| Crystal | Symmetry | Functional | Result |
|---|---|---|---|
| Zr3NiC | Cmcm | r²SCAN | number of 4d electrons per zirconium atom in filled states 3.0; Zr 4d-band center vs. E_F (occupied states) -1.96 eV; number of 3d electrons per nickel atom in filled states 8.8; Ni 3d-band center vs. E_F (occupied states) -2.18 eV; number of 2p electrons per carbon atom in filled states 3.3; C 2p-band center vs. E_F (occupied states) -2.86 eV |
| Li4GeRuO6 | C2 | r²SCAN | number of 2p electrons per oxygen atom in filled states 5.1; centre of gravity of the occupied O 2p states with respect to the top of the valence band -4.36 eV |
| Ta2Ru2SbAs | Pm | r²SCAN | number of 5d electrons per tantalum atom in filled states 3.8; centre of gravity of the occupied Ta 5d states with respect to the top of the valence band -2.28 eV; number of 4d electrons per ruthenium atom in filled states 7.5; centre of gravity of the occupied Ru 4d states with respect to the top of the valence band -2.59 eV; number of 5s electrons per antimony atom in filled states 1.4; centre of gravity of the occupied Sb 5s states with respect to the top of the valence band -10.36 eV |
| LaP | P6_3/mmc | r2SCAN+rVV10 | number of 5d electrons per lanthanum atom in filled states 1.9; number of 4f electrons per lanthanum atom in filled states 0.2; La 4f-band center vs. E_F (occupied states) -1.49 eV; number of 3p electrons per phosphorus atom in filled states 3.9; P 3p-band center vs. E_F (occupied states) -1.92 eV |